DFT results

| crystal | symmetry | system | method | remark | result |
|---|---|---|---|---|---|
| PtRu | P4/mmm, no. 123 | neutral vacancy on the Pt sublattice, supercell size: 32 atoms, chemical potential limit: Pt-rich | GGA-PBEsol | - | formation energy 2.3 eV |
| RhZrBa2O6 | Fm-3m, no. 225 | Nb-on-Zr substitution, site fraction 1/4 | r²SCAN | - | substitution energy 0.7 eV |
| (11-20)-oriented Mn2PbCl6 surface | P-31m, no. 162 | film 6.4 angstroms in thickness | GGA-PBEsol | doubtful: the result may have an error that comes from the set-up or the analysis | largest spin moment on one atom 4.305 μB |
| NbFeGe | Pnma | (010) surface, 7.6 Å film | HSE | - | work function 4.4 eV |